* sodium indate (space group R-3m), [0001] axis strained uniaxially by +1%: DFT-LDA energy difference ΔE with respect to the unstrained lattice 0.525 meV/atom, uniaxial stress σ (positive in tension) 1.407 GPa
* zinc-blende ZnTe, (111)-plane biaxial strain: -0.5%: bond-order (force field) energy difference ΔE with respect to the unstrained lattice 0.428 meV/atom, mean in-plane stress (negative in compression) -0.506 GPa
* InAl2P2As (space group I-4m2), (001)-plane biaxial strain: +1.5%: revTPSS energy difference ΔE with respect to the unstrained lattice 3.145 meV/atom, mean in-plane stress (negative in compression) 1.508 GPa
* RbYS2 (space group R-3m), (0001)-plane biaxial strain: -3%: PET-OMat-S (machine-learned potential) energy difference ΔE with respect to the unstrained lattice 15.17 meV/atom, mean in-plane stress (negative in compression) -3.050 GPa
* rhombohedral LAO, (0001)-plane biaxial strain: +0.5%: PET-OMat-S (machine-learned potential) energy difference ΔE with respect to the unstrained lattice 0.708 meV/atom, mean in-plane stress (negative in compression) 2.020 GPa
* Ruddlesden-Popper Sr2TiO4 (space group I4/mmm), -1% uniaxial strain along [001]: rigid-ion Morse (force field) energy difference ΔE with respect to the unstrained lattice 0.649 meV/atom, uniaxial stress σ (positive in tension) -1.513 GPa
* sodium hexafluorophosphate (space group Fm-3m), (001)-plane biaxial strain: +1.5%: CHGNet 0.3.0 (machine-learned potential) energy difference ΔE with respect to the unstrained lattice 1.067 meV/atom, mean in-plane stress (negative in compression) 0.688 GPa
* silicon carbide (space group P3m1), [1-100] axis strained uniaxially by -1%: DFT (PBEsol) energy difference ΔE with respect to the unstrained lattice 1.527 meV/atom, uniaxial stress σ (positive in tension) -4.502 GPa